Calculated properties

La4Pd2Zn2BC [I4/mmm, no. 139], +2.4% uniaxial deformation along [100], cell otherwise fixed; HSE06; mean density of states in a window of roughly ±0.2 eV centred on EF: 0.480 states/eV per atom; strain-induced change in total energy: 3.969 meV per atom; tension-positive uniaxial stress: 2.203 GPa
MgZrZn2 [P4/mmm, no. 123]; r²SCAN; mean density of states in a window of roughly ±0.2 eV centred on EF: 0.480 states/eV per atom; average Fermi velocity: 5.474 10⁵ m/s; direction-averaged Drude plasma frequency: 5.011 eV; intraband plasma energy for polarisation parallel to the basal plane: 5.147 eV; ωp ∥ c: 4.729 eV; ρ0λ averaged over transport directions: 12.15 10⁻¹⁶ Ω m²
CaY3Pt4Zn2 [C2, no. 5], keeping the CaY3Pt4Cd2 lattice; LDA; mean density of states in a window of roughly ±0.2 eV centred on EF: 0.537 states/eV per atom
NbPtCuAl [F-43m, no. 216]; MS2; mean density of states in a window of roughly ±0.2 eV centred on EF: 0.558 states/eV per atom; average Fermi velocity: 4.148 10⁵ m/s
ScZr2Al [P4/mmm, no. 123]; GGA-PBEsol; mean density of states in a window of roughly ±0.2 eV centred on EF: 0.944 states/eV per atom; GH: 50.96 GPa; modulus of elasticity (Hill average): 129.2 GPa; single-crystal elastic constant C11: 142.5 GPa; single-crystal elastic constant C12: 74.39 GPa; single-crystal elastic constant C13: 66.35 GPa
PtAu2In [P4/mmm, no. 123]; r²SCAN; mean density of states in a window of roughly ±0.2 eV centred on EF: 0.450 states/eV per atom; average Fermi velocity: 7.095 10⁵ m/s; direction-averaged Drude plasma frequency: 6.665 eV; intraband plasma energy for polarisation parallel to the basal plane: 7.106 eV; ωp ∥ c: 5.682 eV; ρ0λ averaged over transport directions: 9.505 10⁻¹⁶ Ω m²
Nb2Ru [I4/mcm], on the lattice of Nb2Fe; WC; mean density of states in a window of roughly ±0.2 eV centred on EF: 1.012 states/eV per atom
Mg3AgGa2Al3 [P-62m, no. 189]; WC; mean density of states in a window of roughly ±0.2 eV centred on EF: 0.345 states/eV per atom
HfZrSe2Te2 [P-3m1, no. 164]; rVV10; mean density of states in a window of roughly ±0.2 eV centred on EF: 0.269 states/eV per atom; GH: 19.95 GPa; modulus of elasticity (Hill average): 49.38 GPa; single-crystal elastic constant C11: 82.02 GPa; single-crystal elastic constant C12: 16.88 GPa; single-crystal elastic constant C13: 13.36 GPa
ZnPdP [F-43m, no. 216]; HSE12s; mean density of states in a window of roughly ±0.2 eV centred on EF: 0.366 states/eV per atom; average Fermi velocity: 8.592 10⁵ m/s
Pb3Si5 [R3m]; SCAN; mean density of states in a window of roughly ±0.2 eV centred on EF: 0.058 states/eV per atom
YPd2Ga [P63/mmc], at 9 GPa; GGA-PBEsol; mean density of states in a window of roughly ±0.2 eV centred on EF: 0.505 states/eV per atom
Ru3Pd3Ge2Si [Amm2, no. 38]; OFR2; mean density of states in a window of roughly ±0.2 eV centred on EF: 0.675 states/eV per atom
Hf2Ru3Ni [R-3m, no. 166]; r²SCAN; mean density of states in a window of roughly ±0.2 eV centred on EF: 1.083 states/eV per atom; direction-averaged Drude plasma frequency: 3.482 eV; intraband plasma energy for polarisation parallel to the basal plane: 3.605 eV; ωp ∥ c: 3.221 eV; ρ0λ averaged over transport directions: 10.52 10⁻¹⁶ Ω m²; bulk resistivity × MFP, basal plane: 9.798 10⁻¹⁶ Ω m²
RbMoSeO6 [P312, no. 149], ε_[11-20] = +2%, uniaxial; OFR2; mean density of states in a window of roughly ±0.2 eV centred on EF: 0.193 states/eV per atom; strain-induced change in total energy: 1.358 meV per atom; tension-positive uniaxial stress: 2.063 GPa
VTe2 [R3m]; r²SCAN+rVV10+SOC; mean density of states in a window of roughly ±0.2 eV centred on EF: 0.215 states/eV per atom; maximum site-projected spin moment: 1.255 Bohr magnetons; magnitude of the largest atomic orbital magnetic moment: 0.010 Bohr magnetons
MoIr3 [P63/mmc, no. 194], -1.2% equibiaxial strain in (11-20); WC; mean density of states in a window of roughly ±0.2 eV centred on EF: 0.586 states/eV per atom
Ga2SbS4 [I4/m, no. 87], +2.4% equibiaxial strain in (001); HSE06 (remark: doubtful: a missing or small moment may come from starting with too little spin, or none); mean density of states in a window of roughly ±0.2 eV centred on EF: 0.694 states/eV per atom
Ta4AuC2S [P-6m2, no. 187]; r²SCAN+D3(BJ); mean density of states in a window of roughly ±0.2 eV centred on EF: 0.308 states/eV per atom
Hf2VMo2 [R-3m, no. 166], ε_[11-20] = +3.6%, uniaxial; r²SCAN; mean density of states in a window of roughly ±0.2 eV centred on EF: 1.025 states/eV per atom; strain-induced change in total energy: 7.849 meV per atom; tension-positive uniaxial stress: 4.186 GPa
ScTiN2 [R-3m, no. 166]; LAK; mean density of states in a window of roughly ±0.2 eV centred on EF: 0.315 states/eV per atom; average Fermi velocity: 5.909 10⁵ m/s
Sc2FeCuCo4C2 [I4/mmm, no. 139]; WC; mean density of states in a window of roughly ±0.2 eV centred on EF: 0.614 states/eV per atom
Heusler ZrPd2Al, +2% equibiaxial strain in (001); GGA-PBEsol; mean density of states in a window of roughly ±0.2 eV centred on EF: 0.681 states/eV per atom; average Fermi velocity: 3.870 10⁵ m/s; strain-induced change in total energy: 4.127 meV per atom; mean in-plane normal stress in the tension-positive convention: 2.254 GPa
CsCo2P2 [I4/mmm]; r²SCAN; mean density of states in a window of roughly ±0.2 eV centred on EF: 0.445 states/eV per atom
Ag8CuNi [Cmmm]; r²SCAN; mean density of states in a window of roughly ±0.2 eV centred on EF: 0.299 states/eV per atom
Sc2GeTe [P63/mmc, no. 194], +3.6% uniaxial deformation along [11-20], cell otherwise fixed; GGA-PBEsol; mean density of states in a window of roughly ±0.2 eV centred on EF: 0.223 states/eV per atom; strain-induced change in total energy: 10.30 meV per atom; tension-positive uniaxial stress: 3.996 GPa
PdPt2Pb2 [R-3m]; LDA; mean density of states in a window of roughly ±0.2 eV centred on EF: 0.594 states/eV per atom
D03 Mg3Y [Fm-3m]; MS-B86bl (remark: doubtful: the k-mesh, or the interpolation on it, may be too coarse); mean density of states in a window of roughly ±0.2 eV centred on EF: 0.453 states/eV per atom; average Fermi velocity: 6.594 10⁵ m/s
Mn4Pd3Cu [P4/mmm, no. 123]; LDA (remark: not the ground state; doubtful); mean density of states in a window of roughly ±0.2 eV centred on EF: 0.630 states/eV per atom; spin polarisation near the Fermi level: -54.65 %
WFe3 [Pm-3m]; r²SCAN; mean density of states in a window of roughly ±0.2 eV centred on EF: 0.555 states/eV per atom; average Fermi velocity: 3.515 10⁵ m/s; spin polarisation near the Fermi level: -78.94 %; maximum site-projected spin moment: 1.685 Bohr magnetons
half-Heusler ErPtBi, -2% equibiaxial strain in (001); HSE06; mean density of states in a window of roughly ±0.2 eV centred on EF: 0.024 states/eV per atom; spin polarisation near the Fermi level: -9.49 %; maximum site-projected spin moment: 3.020 Bohr magnetons
Ga4In [C2/m]; BLYP (remark: doubtful: it relaxed to a cell whose proportions differ from the given one's by over 8%); mean density of states in a window of roughly ±0.2 eV centred on EF: 0.398 states/eV per atom